According to r²SCAN, a nearest-neighbor H_i–v_W pair in 2H-WS2 (2H polytype, at the measured lattice, charge 0, Cs symmetry) has a length of the defect's H-S bond of 1.352 Å and a net μ_spin of 1 μB.